First-principles data

According to r2SCAN, the neutral silicon vacancy (VSi) in orthorhombic TiCuSi (Pnma, no. 62) (Si-rich) has an energy of formation of 2.98 eV.
According to r2SCAN, the (103) surface of CeRu2P2 (I4/mmm) (ending in Ru over P) has a tensile surface stress τ averaged over in-plane directions of -1.0 N/m.